nickel(II) oxide [Fm-3m, #225] by a test of r²SCAN+U's magnetic order (no splitting calculated) (remark: not an altermagnet) => average altermagnetic spin splitting (HSE06) 0.000 eV
strontium calcium oxide SrCa$_{3}$O$_{4}$ [Pm-3m, #221] by r2SCAN => G 74 GPa, Young's modulus 182 GPa
AlSrSi$_{5}$O$_{2}$N$_{7}$ [P1, #1] by r²SCAN+rVV10 => density 3.30 g/cm3, formation energy with respect to competing phases 30 meV/atom, cohesive energy per atom 6.11 eV/atom
yttrium monoxide [R-3m, #166] by r2SCAN => magnetic moment per atom 0.00 Bohr magnetons per atom